First-principles data

Compound	Space group	System	Method	Magnetic moment [μ_B/atom]
Ta4FeCu3	P4/mmm	cell parameters taken from Zr4FeCu3	PBEsol	0.14
CrSnO2	P6_3/mmc	↑↓↑↓ spin order	AM05	0.00
Pt2CoNi9	P4/mmm	-	r2SCAN	0.79
Na3Mn2BiO6	C2	-	HSE06	0.00
CaFe7O12	Im-3	cell parameters taken from CaZn7O12	r2SCAN	1.40
Fe2TeS6	P42/mnm	at 20 GPa	rSCAN	0.34
FeInO4	I4_1md	-	HSE12s	0.00
BaCo6Ni3As5	P6_3/mmc	-	PBE	0.09
Ru4FeAl3	P4/mmm	-	r²SCAN+SOC	0.00
D019 MoCo3	-	-	mBEEF	0.42
Fe2CoMn3	P2/m	-1% biaxial strain in the (010) plane	PBEsol	0.00
Pt4PdCo7	P-1	-	r2SCAN	1.28